According to binary-encounter-Bethe (BEB) theory on Hartree-Fock orbitals with an ωB97M-V threshold, gaseous Ru(CO)4(SMe2) (name: tetracarbonyl(dimethyl sulfide)ruthenium) (remark: not checked against measurements; Hartree-Fock's electronic state may differ from DFT's) has a maximum of the total ionization cross section σ_ion(E) for electron collisions of 23.8 Å² and an electron ionization (EI) cross-section peak energy of 86 eV.
At the binary-encounter-Bethe (BEB) theory on Hartree-Fock orbitals with an ωB97M-V threshold level, gaseous Hf(OMe)4 (name: tetramethoxohafnium) (remark: not checked against measurements; Hartree-Fock's electronic state may differ from DFT's) shows a maximum of the total ionization cross section σ_ion(E) for electron collisions of 21.5 Å² and an electron ionization (EI) cross-section peak energy of 84 eV.